{"compound": "ScCoGa", "space_group": "Pnma", "system": "(101) surface", "method": "DFT (r2SCAN)", "work function [eV]": 3.49}
{"compound": "Ni2SnAs", "space_group": "Pbcm", "system": "(1 1 0) face, ISPIN = 1", "method": "r2SCAN+rVV10", "work function [eV]": 4.73}
{"compound": "Ti2BeN", "space_group": "Cmcm", "system": "(0 2 1) face", "method": "DFT-PBEsol", "work function [eV]": 3.88}
{"compound": "CsY2Te3", "space_group": "P-3m1", "system": "(0001) face", "method": "r2SCAN+rVV10", "work function [eV]": 1.72}
{"compound": "Ta2Ga2C", "space_group": "P-3m1", "system": "(0001) face", "method": "DFT (r2SCAN)", "work function [eV]": 4.41}
{"compound": "CuHg", "space_group": "P4/nmm", "system": "(100) surface", "method": "DFT (r2SCAN)", "work function [eV]": 4.17}
{"compound": "Ta3Ag", "space_group": "C2/m", "system": "(001) surface", "method": "DFT-PBEsol", "work function [eV]": 4.14}
{"compound": "HfZr2Ge", "space_group": "P4_2/n", "system": "(1 0 1) face", "method": "DFT-PBEsol", "work function [eV]": 3.68}
{"compound": "La4NiS3", "space_group": "P2/c", "system": "(1 2 1) face, ISPIN = 1", "method": "DFT (r2SCAN)", "work function [eV]": 2.67}
{"compound": "UHfC2", "space_group": "R-3m", "system": "(10-14) face", "method": "DFT (r2SCAN)", "work function [eV]": 2.63}
{"compound": "Al4GeP3", "space_group": "P-4m2", "system": "(1 1 4) face", "method": "DFT-PBEsol", "work function [eV]": 5.10}
{"compound": "W5N6", "space_group": "P6_3/mcm", "system": "(11-22) face", "method": "r2SCAN+rVV10", "work function [eV]": 4.54}
{"compound": "YSc4O6", "space_group": "Cmcm", "system": "(013) surface", "method": "DFT (r2SCAN)", "work function [eV]": 3.24}
{"compound": "Mg4SnTaN6", "space_group": "C2", "system": "(1 0 -1) face", "method": "DFT (r2SCAN)", "work function [eV]": 4.20}
{"compound": "HfMoSi", "space_group": "Pnma", "system": "(112) surface", "method": "DFT (r2SCAN)", "work function [eV]": 4.26}
{"compound": "LiTaIr2", "space_group": "Fm-3m", "system": "(2 2 1) face", "method": "DFT (r2SCAN)", "work function [eV]": 4.23}